* intermetallic Cu₃Sn₂ (space group C2/m): DFT (PBEsol) ΔHf 0.10 eV/atom
* Y2Ga2Se (space group R-3m): TM ΔHf -1.26 eV/atom
* Ta4Ni3 (space group P6/mmm): SCAN (remark: doubtful: it includes the strain energy of another functional's geometry) ΔHf -0.21 eV/atom
* KMgRhH₆ (potassium magnesium rhodium hydride) (space group F4̄3m): MACE-MPA-0 (machine-learned potential) ΔHf -0.26 eV/atom
* LuScTa₂O₈ (lutetium scandium tantalum oxide) (space group P2): r2SCAN meta-GGA ΔHf -3.52 eV/atom
* CaZnCuGe₂ (calcium zinc copper germanide) (space group I4̄m2): DFT (PBEsol) ΔHf -0.41 eV/atom
* Ga7PSb6 (space group I-4m2): HSE06 hybrid DFT (remark: doubtful: it includes the strain energy of another functional's geometry) ΔHf -0.26 eV/atom
* intermetallic La₃AuCu₂ (space group P4/mmm): vdW-DF2 ΔHf -0.52 eV/atom
* KCs₂BP₂ (space group I4/mmm): PET-OMat-S (machine-learned potential) ΔHf -0.24 eV/atom
* Mg₂Cd₄Se₅Te (space group P3m1): DFT (PBEsol) ΔHf -0.73 eV/atom
* Ti2CuPtGa2 (space group P-6m2): r2SCAN meta-GGA ΔHf -0.61 eV/atom
* NaTlSe₂S (space group Cm): RPA@r²SCAN ΔHf -0.54 eV/atom
* Cu₂CdGeS₃Te (space group Cm): r2SCAN meta-GGA ΔHf -0.43 eV/atom
* intermetallic Ru₅Pt (space group P6̄m2): MACE-MPA-0 (machine-learned potential) ΔHf 0.03 eV/atom
* intermetallic LaHfPd₂Ga₂ (space group P3̄m1): r2SCAN meta-GGA ΔHf -0.82 eV/atom
* intermetallic BaIrNiCu (space group R3m): mBEEF ΔHf -0.11 eV/atom